First-principles data

## ZnGa<sub>2</sub>SiAs<sub>4</sub> in I-42m
r2SCAN results
static permittivity that screens a point charge: 13.1

## Sr3SnSe2S2 in Cm
r2SCAN+rVV10 results
static permittivity that screens a point charge: 15.1

## Bi<sub>3</sub>SbS<sub>6</sub> in P2<sub>1</sub>/m
r2SCAN+rVV10 results
static permittivity that screens a point charge: 57.4

## BiCuS<sub>2</sub> in Pnma
PBEsol results
static permittivity that screens a point charge: 26.6

## Ca<sub>2</sub>MgTe<sub>3</sub> in C2/m
r2SCAN+rVV10 results
static permittivity that screens a point charge: 14.4

## LiMgGaTe<sub>3</sub> in I-42d
r2SCAN+rVV10 results
static permittivity that screens a point charge: 8.3

## Lu2O2Te in Pmmn
PBEsol results
static permittivity that screens a point charge: 16.6

## BeZnGa<sub>2</sub>As<sub>2</sub>Te<sub>2</sub> in P222<sub>1</sub>
r2SCAN results
static permittivity that screens a point charge: 11.8

## Ca3Mg3TlIn2Si3SbAs2 in P31m
r2SCAN results
static permittivity that screens a point charge: 24.0

## Ge<sub>3</sub>TeSe<sub>2</sub> in P3m1
r2SCAN+rVV10 results
static permittivity that screens a point charge: 71.6

## Zn3SnAs2Te2 in P-4m2
r2SCAN+rVV10 results
static permittivity that screens a point charge: 12.8

## titanium dioxide in Pbcn
r2SCAN results
static permittivity that screens a point charge: 328.7

## KCuHfS<sub>3</sub> in Cmcm
r2SCAN results
static permittivity that screens a point charge: 23.0

## Zn6InAl8Sb9Te6 in C2
r2SCAN+rVV10 results
static permittivity that screens a point charge: 11.7

## Zr<sub>23</sub>O<sub>4</sub>N<sub>28</sub> in C2/m
r2SCAN results
static permittivity that screens a point charge: 56.2

## SnGe<sub>19</sub>Si<sub>12</sub> in I-43m
r2SCAN results
static permittivity that screens a point charge: 14.0